First-principles data

| compound | space group | functional | result |
|---|---|---|---|
| PuBa4S6 | #167 | r²SCAN+rVV10 | average volume of barium atoms by Bader partitioning 27.5 Å3; average volume of plutonium atoms by Bader partitioning 18.2 Å3; average volume of sulfur atoms by Bader partitioning 32.6 Å3 |
| Ag5Au3 | Cmmm | DFT (r2SCAN) | average volume of silver atoms by Bader partitioning 16.2 Å3; average volume of gold atoms by Bader partitioning 19.3 Å3 |